DFT results

## the first transition state in the aqueous cleavage of the Si-Ge bond of SiH2(GeH3)-GeH3 (a cluster model of SiGe) by HF, 2 further explicit waters, etchant at 1 mol/L, associative path; at this point: Si-F forms and 2 H transfers
ωB97M-V/SMD//B3LYP-D4 results
Si(central)–Ge(leaving) Wiberg index: 0.69
q_IAO(central Si): 0.67 e
IAO atomic charge on the departing Ge atom: -0.03 e
Wiberg index of the developing Si···F bond: 0.37